DFT results

triclinic Sn2ZnBaF8 in P-1, free carriers (electrons) | HSE06+SOC | thermoelectric power at 600 K and a carrier density of 1e+18 cm⁻³ -710 uV/K | thermoelectric power at 600 K and a carrier density of 1e+19 cm⁻³ -512 uV/K | thermoelectric power at 600 K and a carrier density of 1e+20 cm⁻³ -318 uV/K | thermoelectric power at 600 K and a carrier density of 1e+21 cm⁻³ -148 uV/K
Zn2TeSe in I-42d, holes | HSE06+SOC | thermoelectric power at room temperature and a carrier density of 1e+18 cm⁻³ 454 uV/K | thermoelectric power at room temperature and a carrier density of 1e+19 cm⁻³ 268 uV/K | thermoelectric power at room temperature and a carrier density of 1e+20 cm⁻³ 119 uV/K | thermoelectric power at room temperature and a carrier density of 1e+21 cm⁻³ 35 uV/K
orthorhombic Hf2MgO5 in Cmcm | r2SCAN | percent change in lattice parameter a per 1% change in volume 0.28 | Δb/b (%) per 1% ΔV/V 0.30 | relative change in cell parameter c (%) for a relative volume change of 1% 0.42
CsTmCoS3 in Cmcm, at 600 K | r²SCAN+rVV10 | 50% thermal conductivity accumulation frequency 52 cm^-1 | 90% thermal conductivity accumulation frequency 123 cm^-1
monoclinic aluminum oxide (Al2O3) in C2/m | r2SCAN | conduction-band Fröhlich electron–phonon coupling constant 1.99 | binding energy of the electron polaron 181 meV | electron polaron effective mass 0.63 m_0 | Fröhlich electron-phonon coupling parameter for holes 5.04 | hole-polaron binding energy Eb 483 meV | mean LO phonon frequency ωLO 88 meV
monoclinic Gd3B2O6F3 in C2/c | r²SCAN and HSE06 | band center of the strongest IR absorption 1295 cm^-1 | intensity of the strongest IR band 2565 km/mol | total infrared intensity 9608 km/mol | highest polar LO phonon frequency 1402 cm^-1
orthorhombic BaGe6N8 in Imm2, free carriers (electrons) | HSE06+SOC | largest ratio of power factor to scattering time at room temperature 7.6 ×10¹⁰ W/(m K² s) | largest ratio of power factor to scattering time at 600 K 22 ×10¹⁰ W/(m K² s) | largest ratio of power factor to scattering time at 900 K 35 ×10¹⁰ W/(m K² s)
monoclinic EuNaPS4 in P2_1/m | r2SCAN (remark: has imaginary modes) | most negative vibrational frequency of the lattice -55 cm^-1 | highest lattice vibrational frequency 607 cm^-1 | highest zone-center longitudinal optical phonon frequency 601 cm^-1